Computed values

A neutral Al_Ga center in ordered TiRhNiGa0.5Al0.5 (P-4m2) (supercell of 32 atoms) was studied in DFT-r2SCAN, where its near-Fermi-level density of states (DOS, window half-width ≈ 0.4 eV) equals 0.802 states/eV per atom. Within DFT-PBEsol, FeNi6 (I4/mmm) is found to have a volume per atom of 10 Å³ per atom. Within TASK, an atomically thin sheet of CdAt2 (R-3m) (number of layers: 4) is found to have a hole effective mass m_h* harmonically averaged over directions of 0.788 m0. The (110) surface plane of Cs2SiH6 (Fm-3m) (film 11.8 angstroms in thickness) was studied in DFT-PBEsol, where its calculated energy band gap equals 2.3 eV.